Computed values

crystal  case  functional  remark  ¹⁷O quadrupolar coupling constant C_Q [MHz]  quadrupolar asymmetry parameter ηQ
a-InGaZnO4 (low density, 5.24 g/cc)  O atom (bonded to 1 In, 1 Ga and 1 Zn at 1.85 to 2.08 Å), pristine, quenched model 8  r²SCAN  such values missed their lab check; a learned potential made the glass  4.75  0.45